Compound  Space group  System  Method  Remark  Result
Bi2PV3C6  -  two-dimensional structure  HSEsol  doubtful  ionization energy 6.5 eV
orthorhombic Hg3In  No. 59  (100) slab, 8.5-Å-thick slab  PBEsol  doubtful  density of states within about 0.2 eV of the Fermi level 0.431 states/eV per atom